{"compound": "isolated Pt atom adsorbed at the B-type ledge of Ir(111) (triangular microfacet geometry)", "method": "transition-state theory on r2SCAN+rVV10", "remark": "this method missed its lab check on barriers; the program warned about an electronic state", "step-down hop rate per path at 25 °C [s⁻¹]": 35000, "step-down hop rate per path at 100 °C [s⁻¹]": 1.2e+06, "step-down hop rate per path at 250 °C [s⁻¹]": 6.7e+07, "step-down hop rate per path at 400 °C [s⁻¹]": 6.2e+08}
{"compound": "a single Al adatom at a B step (with a triangular microfacet) of Pt(111)", "method": "transition-state theory on RPBE with PBEsol's prefactor", "remark": "the same calculation in r2SCAN+rVV10 missed its lab check on barriers; the program warned about an electronic state", "step-down hop rate per path at 25 °C [s⁻¹]": 3.2e+06, "step-down hop rate per path at 100 °C [s⁻¹]": 5.5e+07, "step-down hop rate per path at 250 °C [s⁻¹]": 1.4e+09, "step-down hop rate per path at 400 °C [s⁻¹]": 8.4e+09}
{"compound": "Zr adatom at a close-packed Ag(100) step", "method": "transition-state theory on RPBE with r2SCAN+rVV10's prefactor", "remark": "the same calculation in r2SCAN+rVV10 missed its lab check on barriers; the adatom is metastable, as it's lower once it enters or rearranges the surface; functionals disagree on its spin", "step-down hop rate per path at 25 °C [s⁻¹]": 2.1e-05, "step-down hop rate per path at 100 °C [s⁻¹]": 0.063, "step-down hop rate per path at 250 °C [s⁻¹]": 570, "step-down hop rate per path at 400 °C [s⁻¹]": 90000}